Simulation summary

We ran AM05 on the (010) Ni1 Pd1 Si2 surface [Pmn21] (thickness t = 5.3 Å) and found that its work function is 4.79 eV. When cubic antiperovskite Sr3PbO is calculated with MACE-MPA-0 (machine-learned potential), the highest zone-centre vibration of the computed cell is 211.4 cm⁻¹. When a P-for-Se substitution (P_Se) (site 5 of 6) in Cd2 Mg3 Se6 Zn1 [Cm] (5.56% P doping) is calculated with PBEsol, the net spin moment of the cell is 0.978 μB and the largest spin moment on one atom is 0.254 μB. We ran r2SCAN on an Au-for-Co substitution (Au_Co) (site 4 of 4) in Co8 Cu2 Ta1 Ti1 [R3m] (4.17% Au doping) (remark: doubtful) and found that its density of states within about 0.4 eV of the Fermi level is 0.865 states/eV per atom, its spin polarisation near the Fermi level is -49.46 %, its net spin moment of the cell is 30.69 μB and its largest spin moment on one atom is 1.753 μB. When Co substituting for Cu in RbCuTe [P4/nmm] (under +1% of biaxial strain in the (001) plane, 1 in 8) is calculated with PBE, the lattice constant a is 4.769 Å, the lattice constant c is 8.064 Å, the mean distance from the doped site to its 4 nearest neighbours is 2.721 Å and the change in volume per atom is -0.057 %. We ran PBEsol on neutral antisite Au on the Mg sublattice (Au_Mg) in B2 MgAu (32 atoms/cell) and found that its density of states within about 0.4 eV of the Fermi level is 0.298 states/eV per atom. We ran HSE06@PBE on the (111) facet of Cs2GeCl6 (cesium hexachlorogermanate) [Fm-3m] (thickness t = 5.7 Å) and found that its computed smallest direct gap is 3.803 eV. When O8 Ti1 V3 [P2/m] is calculated with SevenNet-l3i5 (machine-learned potential), the shear modulus (Hill average) is 88.36 GPa, the Young's modulus (Hill average) is 234.4 GPa and the Poisson's ratio (Hill average) is 0.327.